An ordered monolayer of the sulfonic acid C6H6O3S (R-SO3H → RSO3* + H*, R = phenyl, H* on a surface anion) on bare α-Al2O3(0001) (2.56 molecules per nm², 1 per cell) was studied in r2SCAN+rVV10 on rev-vdW-DF2 geometries (remark: this kind of calculation missed its lab check; such changes were mostly too negative), where its change in work function on coating (the step in the vacuum level, with no band bending) equals 0.29 eV.
An O atom (bonded to 3 In; 3.15 Å from the defect) at an O vacancy holding two H (charge +2; as one H on metal and a hydroxyl; the missing O was bonded to 4 In; nearest metals In at 2.1 Å, In at 2.2 Å, In at 2.3 Å, In at 2.3 Å and In at 3.4 Å) in amorphous In-Ga-Zn oxide (In:Ga:Zn = 10:1:1) was studied in LAK on r2SCAN geometries (remark: such values missed their lab check; a learned potential made the glass), where its quadrupole coupling C_Q of ¹⁷O equals 3.44 MHz.
Within r2SCAN with semicore states, an O atom (bonded to 1 In, 1 Ga and 1 Zn at 1.83 to 2.16 Å) in amorphous InGaZnO<sub>4</sub> quenched at 270 K/ps (melt-quench model no. 4, without defects) (remark: such values missed their lab check; a learned potential made the glass; the sign means little, as η is near 1) is found to have a quadrupole coupling C_Q of ¹⁷O of -4.61 MHz.
Within DFT (r2SCAN), C replacing O (CO) in MgO (charge -2, Oh symmetry, atom: the defect's C, with 6 Mg as neighbours) is found to have a single-atom (Einstein) wavenumber (stiffest axis, with all other atoms held) of 724 cm-1, a single-atom (Einstein) wavenumber (middle axis, with all other atoms held) of 723 cm-1 and a single-atom (Einstein) wavenumber (softest axis, with all other atoms held) of 723 cm-1.